Calculated properties

Hf1 Mo2 Si4 Zr3 (Imma) by HSE06 hybrid DFT (remark: doubtful: it includes the strain energy of another functional's geometry) → energy difference ΔE with respect to the Amm2 ordered configuration 0.145 meV/atom
C10H4Cl2N2S (P-1), at 1.5 GPa by HSE06+D3 → calculated direct gap Eg,dir 2.174 eV
B2 Ni2 Y1 (Fddd), +2% [001] uniaxial strain by HSE06 hybrid DFT → calculated band gap Eg 0.00 eV
WAlO4 (C2/m), +1% biaxial strain in the (100) plane by r2SCAN meta-GGA → calculated band gap Eg 1.40 eV
Mo3 Nb1 S2 Se6 (P3m1) by rev-vdW-DF2 → optical reflectance for 589 nm light 45.03 %, refractive index at a wavelength of 589 nm 4.803, extinction coefficient at 589 nm 1.131, refractive index at a wavelength of 193 nm 1.447, extinction coefficient at 193 nm 2.082
Al2 Co1 Cu1 Rh2 Ti2 (P-4m2) by DFT (PBEsol) → mean density of states in a window of roughly ±0.2 eV centred on EF 0.641 states/eV per atom, near-EF spin polarization 25.43 %, maximum local spin moment 0.927 Bohr magnetons, MCA energy (positive for easy-axis anisotropy) -0.004 meV/atom, E_MCA/V (easy axis positive) -0.049 MJ/m³, orbital moment m_orb of the most strongly magnetic element 0.036 Bohr magnetons
Ba1 Nb4 O6 (P4/mmm) by SevenNet-l3i5 (machine-learned potential) → V/N 13.6 Å^3/atom
Al2 Co1 Cu6 Ru3 (Cm) by PET-OMat-S (machine-learned potential) → E_f -0.03 eV/atom